Simulation summary

crystal, case, functional, remark, ⁶⁷Zn quadrupole coupling C_Q (eQV_zz/h) [MHz]
"InGaZnO4 (amorphous, quench rate = 3 K/ps)", "Zn atom (bonded to 5 O; 3.83 Å from the defect) at an O vacancy holding two H (charge 0; as two H on metals; the missing O was bonded to 3 In and 1 Zn; nearest metals Zn at 1.9 Å, In at 2.2 Å, In at 2.2 Å, In at 2.3 Å and Ga at 3.1 Å)", LAK on r2SCAN geometries, such values missed their lab check; a learned potential made the glass, -24.2